Computed values

| Compound | Symmetry | Functional | Result |
|---|---|---|---|
| monoclinic CuSbSe$_2$ | Pm | r²SCAN+rVV10 | volume 25.1 Å³/atom |
| VO2 | C2/c | r²SCAN+U | spontaneous magnetization 0.33 T |